Task: estimate the r²SCAN result for TiTaN₃ in #12.
Answer: energy of formation -1.4 eV per atom

Task: estimate the r²SCAN result for GeTaO₄ in #19.
Answer: energy of formation -2.4 eV per atom

Task: estimate the r²SCAN+rVV10 result for AuTaSbS₅ in #12.
Answer: energy of formation -0.6 eV per atom

Task: estimate the r²SCAN result for TeO3 in R-3c.
Answer: energy of formation -0.9 eV per atom
In experiments on it, the formation enthalpy is -348 kJ/mol, or -0.902 eV/atom (298 K).

Task: estimate the r²SCAN result for EuYBiAuO6 in P1.
Answer: energy of formation -2.2 eV per atom

Task: estimate the r²SCAN result for CaY₅Co₆C₆ in #115.
Answer: energy of formation -0.3 eV per atom

Q: What does r²SCAN give for BaCu₂S₂ in #141?
A: The energy of formation is -1.1 eV per atom.

Q: What does r²SCANh give for NaLiS in P4/nmm?
A: The energy of formation is -1.4 eV per atom.

Task: estimate the r²SCAN result for Co2PdAl4 in I4/mmm.
Answer: energy of formation -0.5 eV per atom

Q: What does r²SCAN give for Ga2MoO5 in P21/c?
A: The energy of formation is -2.1 eV per atom.

Task: estimate the rev-vdW-DF2 result for InAlS₂ in #119.
Answer: energy of formation -0.8 eV per atom

Task: estimate the r²SCAN+rVV10 result for AgAuO₂H₂ in #1.
Answer: energy of formation -0.6 eV per atom

Q: What does r²SCAN+U give for ZnMnO₂ in #33?
A: The energy of formation is -1.8 eV per atom.

Q: What does r²SCAN+U give for TiV₂O₄ in #8?
A: The energy of formation is -2.6 eV per atom.

Task: estimate the r²SCAN+U result for LaNi₂O₃(NO₂) in #2.
Answer: energy of formation -1.6 eV per atom

Q: What does r²SCAN give for Mn₂Co₅Be in #38?
A: The energy of formation is -0.1 eV per atom.

Task: estimate the r²SCAN result for InGa₂AlO₆ in #33.
Answer: energy of formation -2.3 eV per atom

Q: What does r²SCAN give for BaNi₂Al in #67?
A: The energy of formation is -0.3 eV per atom.

Q: What does r²SCAN+U give for corundum-type Cr₂O₃?
A: The energy of formation is -2.4 eV per atom.
Experimentally, Cr2O3 (R-3c) has a formation enthalpy of -1139.7 kJ/mol (298 K).

Q: What does r²SCAN+U give for NiGeRuO₅ in #2?
A: The energy of formation is -1.4 eV per atom.

Q: What does r²SCAN give for PrPtSn in #216?
A: The energy of formation is -1.0 eV per atom.

Task: estimate the r²SCAN+rVV10 result for BaIn₂BiSb in #62.
Answer: energy of formation -0.6 eV per atom

Q: What does r²SCAN+rVV10 give for Ga2SbAs3 in P31?
A: The energy of formation is 0.0 eV per atom.

Q: What does r²SCAN give for Mn₄Co₄Ni in #164?
A: The energy of formation is 0.0 eV per atom.

Task: estimate the r²SCAN+rVV10 result for WSe₅ in #147.
Answer: energy of formation -0.2 eV per atom

Task: estimate the r²SCAN+rVV10 result for TaBF₈ in #4.
Answer: energy of formation -3.3 eV per atom

Q: What does r²SCAN give for BaSr₅As₃ in #1?
A: The energy of formation is -1.1 eV per atom.

Task: estimate the r²SCAN result for Ca₃RuCu₂ in #11.
Answer: energy of formation 0.0 eV per atom

Q: What does r²SCAN+U give for ZrV₂O₅ in #26?
A: The energy of formation is -2.9 eV per atom.

Q: What does r²SCAN+rVV10 give for Pd₂Se₃ in #148 (nonmagnetic calculation)?
A: The energy of formation is -0.3 eV per atom.

Task: estimate the r²SCAN+U result for NaCu₃Mg₂Ru₂O₁₂ in #201.
Answer: energy of formation -1.4 eV per atom

Task: estimate the r²SCAN result for Cr₇Ge in #200.
Answer: energy of formation 0.2 eV per atom